| Crystal | Case | Method | Remark | Shortest C-Zr bond length between adsorbate and surface [Å] |
|---|---|---|---|---|
| CO adsorbed on a bare ZrN(100) slab | associative (non-dissociative) adsorption at 0.73 nm⁻² | rev-vdW-DF2 | the program warned about an electronic state | 2.26 |